Q: What does r²SCAN give for the rhombohedral LuGa(BO₃)₂(21̄1̄6) surface in R3̄, rhombohedral?
A: The specific surface energy is 1.1 J/m^2.

Q: What does r²SCAN+rVV10 give for rhombohedral Cu₂MoBr₆ in R3̄, rhombohedral?
A: The sliding barrier ΔE_slide is 2.19 meV Å⁻².

Q: What does the study of a defect (r²SCAN+rVV10, against HSE06's band edges) give for Ag replacing Mg in rhombohedral ordered Mg₀.₅Hg₀.₅Se₀.₅S₀.₅ in R3m, rhombohedral?
A: The ΔEf of the defect at midgap under optimal growth conditions for its formation is -0.07 eV.

Q: What does r²SCAN+rVV10 give for BaTi5O11 in P21/c?
A: The elastic shear modulus is 74 GPa and the elastic modulus (E) is 190 GPa.

Q: What does RPBE give for the (001) surface of Cu2ZnSnS4 in I-42m (remark: relaxed again to a volume 8% larger than its try's)?
A: The ΔE_H (RPBE) is 0.79 eV, the ΔE_ads(OH) at the RPBE level is 1.37 eV and the H adsorption energy minus OH adsorption energy (RPBE) is -0.58 eV.

Q: What does an optimally tuned hybrid (PBE-based, with a spin-orbit correction) give for monoclinic Mg₃WO₆ in P2₁/c, monoclinic?
A: The calculated smallest vertical gap minus fundamental gap at the optimally tuned hybrid level is 0.00 eV.

Task: estimate the r²SCAN result for the tetragonal Nb₃Au₂(001) surface in I4/mmm, tetragonal.
Answer: r2SCAN-calculated fluorine adsorption energy ΔE_F -0.81 eV

Q: What does r²SCAN give for a Cl interstitial in monoclinic Ir₂Ge₅ in C2/c, monoclinic (remark: with the framework broken)?
A: The single-atom chlorine binding energy in the host is -1.27 eV.

Q: What does HSE06 with spin-orbit coupling give for InSbSe in Pbam?
A: The Eg,dir − Eg (HSE06+SOC) is 0.04 eV and the SOC-induced band gap narrowing (HSE06) is 0.04 eV.

Task: estimate the a hydrogen-like model (on r²SCAN+rVV10's band mass) result for a Cl interstitial in orthorhombic Hg₂CdTe₂S in Cmc2₁, orthorhombic (remark: a hydrogen-like estimate).
Answer: depth of the defect donor level from the conduction band edge (HSE06 hybrid functional) 0.00 eV and HSE06 trap depth of the deepest defect level, relative to the nearest band edge 0.00 eV

Q: What does DD-r²SCANH with spin-orbit coupling give for orthorhombic Y₃AlO₆ in Cmc2₁, orthorhombic?
A: The calculated electronic band gap is 7.4 eV.

Q: What does r²SCAN+rVV10 give for the tetragonal Zr₃Si₂(201) surface in P4/mbm, tetragonal?
A: The work function φ is 4.0 eV.

Task: estimate the r²SCAN result for PdAu in R-3m.
Answer: ΔHf -0.1 eV per atom

Q: What does HSE06 give for trigonal Sr₉Pb₃O₂ in P3̄m1, trigonal?
A: The calculated electronic band gap is 0.3 eV.

Q: What does r²SCAN give for tetragonal Cs₂CaCl₄ in I4/mmm, tetragonal?
A: The area fraction of {001} facets in the Wulff shape is 50 %.

Q: What does r²SCAN give for Mg3HgTe4 in P-43m?
A: The ρ is 4.76 g/cm3, the decomposition energy (negative if stable) is 9 meV/atom and the energy of cohesion is 2.67 eV per atom.